Conduction electrons in Cu2TeSe3 (space group Cc) was studied in r2SCAN + SOC (remark: The undoped crystal's own electrons and holes change the coefficient by 10 μV/K or more up to 10¹⁹ per cm³ at 600 K and up to 10²⁰ at 900 K, and the second set's often at heavier doping and lower temperature too. Those values hang on the gap, and on giving electrons and holes the same relaxation time. r2SCAN usually makes a gap too narrow. HSE06 gives these bands a gap of 0.97 eV), where its thermoelectric power (TEP) at 900 K with doping of 1e+18 per cubic centimetre equals -17 μV/K, its thermoelectric power (TEP) at 900 K with doping of 1e+19 per cubic centimetre equals -105 μV/K, its thermoelectric power (TEP) at 900 K with doping of 1e+20 per cubic centimetre equals -261 μV/K and its thermoelectric power (TEP) at 900 K with doping of 1e+21 per cubic centimetre equals -129 μV/K.
P-type carriers in Sr3ScRhO6 (space group R-3c) was studied in r2SCAN + SOC, where its thermoelectric power (TEP) at 900 K with doping of 1e+18 per cubic centimetre equals 830 μV/K, its thermoelectric power (TEP) at 900 K with doping of 1e+19 per cubic centimetre equals 631 μV/K, its thermoelectric power (TEP) at 900 K with doping of 1e+20 per cubic centimetre equals 433 μV/K and its thermoelectric power (TEP) at 900 K with doping of 1e+21 per cubic centimetre equals 237 μV/K.